PBEsol predicts that a F-on-N substitution (F_N) (next to 3 Hf and 3 Zr) in trigonal HfZrTiN3 (hafnium zirconium titanium nitride) (P3m1) (substitution level 1/12) has a substitution energy E_sub of 1.15 eV.

PBE predicts that Bi substituting for Sn in CoSn2 (I4/mcm) (1 in 16) (remark: doubtful: it includes the strain energy of another functional's geometry) has a substitution energy E_sub of 0.69 eV.